Simulation summary

Crystal  Symmetry  Method  Computed band gap [eV]  experiment
Al5Sb3Te3  Pmm2  DD-r2SCANH with spin-orbit coupling  1.67  -
Sr2Si5N8  Cc  hybrid DFT (HSE06)  4.56  Sr2Si5N8 (Pmn21): optical gap = 4.4 eV (approximate, reflection spectrum)
V2Mn3Ga  P-3m1  DFT (r2SCAN)  0.00  -
Ni3ZnB2  C2/m  DFT (r2SCAN)  0.00  -